monoclinic Al₄CdZnSe₈ (C2) was studied in PET-OMat-S+D3(BJ) (machine-learned potential), where its formation energy per atom equals -0.8 eV per atom.
Within PET-OMAD-S (machine-learned potential), trigonal Cd₃SSeTe (P3m1) is found to have a lowest ω_opt(Γ) (< 0 if imaginary) of 27.14 cm⁻¹.
Within HSEsol, trigonal Ba₃O₂Se (P3̄m1) is found to have a calculated bandgap energy of 2.3 eV.
BaPbZr2O6 (P4/mmm) (-4.5% uniaxial strain along [110], other dimensions held) was studied in DFT (LDA), where its uniaxial stress (+ tensile, − compressive) equals -15.28 GPa.